{"compound": "Si (elemental silicon)", "system": "nearest-neighbor N_Si–Bi_Si pair, defect charge 0, point group C3v", "method": "RPBE at r2SCAN's lattice", "mean distance from N to 3 Si neighbours (for the defect's N, 64-site cell, one k-point) [Å]": 1.858}